OFR2 predicts that tetragonal MgRh3V2 (P4/mmm) (remark: doubtful: it includes the strain energy of another functional's geometry) has a heat of formation of -0.41 eV atom⁻¹.